First-principles data

Within RPBE-D3//r2SCAN+rVV10, hexafluoroacetylacetone (enol) adsorbed on fluorinated anatase TiO2(101), with 5.2 terminal F and 5.2 bridging F per nm² (not dissociated, surface concentration 0.86E14 cm-2) (remark: not checked against measurements) is found to have an E$_{ads}$ (negative for stable adsorption) of -0.38 eV.